PBEsol+SOC gives TaAgPd (space group Ama2) a density of states within about 0.4 eV of the Fermi level of 0.528 states/eV per atom.